InMg$_4$Ca$_5$ [P4/mmm, tetragonal] by r²SCAN → theoretical E$_{gap}$ 0.00 eV
SbAs3Te6 [Pm] by HSE06 → theoretical E$_{gap}$ 0.48 eV
half-Heusler SnPdHf by HSE06 → theoretical E$_{gap}$ 0.57 eV
Cu$_3$AgO$_4$ [R$\bar{3}$, rhombohedral] by r²SCAN → theoretical E$_{gap}$ 0.14 eV
IrHf [Pnma, orthorhombic] by r²SCAN → theoretical E$_{gap}$ 0.00 eV
Sn$_2$NaRb [P2$_1$/c, monoclinic] by HSE06 → theoretical E$_{gap}$ 1.11 eV
Cd$_3$KCs$_2$P$_3$ [P$\bar{6}$2m, hexagonal] by r2SCANh → theoretical E$_{gap}$ 1.02 eV
elpasolite K2NaScF6 [Fm-3m] by HSE06 → theoretical E$_{gap}$ 9.01 eV
PdIr$_5$Nb$_2$ [P4/mmm, tetragonal] by r²SCAN → theoretical E$_{gap}$ 0.00 eV
Fe$_3$Cu$_4$YO$_{12}$ [Im$\bar{3}$, cubic] by r²SCAN → theoretical E$_{gap}$ 0.00 eV
K3NCl6 [C2/m] by r²SCAN → theoretical E$_{gap}$ 3.04 eV
CuK$_2$F$_4$ [I4/mmm, tetragonal] by r²SCAN → theoretical E$_{gap}$ 0.00 eV
AlAgLu [Pnma, orthorhombic] by r²SCAN → theoretical E$_{gap}$ 0.00 eV
CoTeCl [P6$_3$/mmc, hexagonal] by HSE06 → theoretical E$_{gap}$ 2.01 eV
MgHgSiS4 [I-4] by HSE06 → theoretical E$_{gap}$ 2.88 eV
NaLi$_3$S$_2$O$_8$ [P1, triclinic] by HSE06 → theoretical E$_{gap}$ 7.16 eV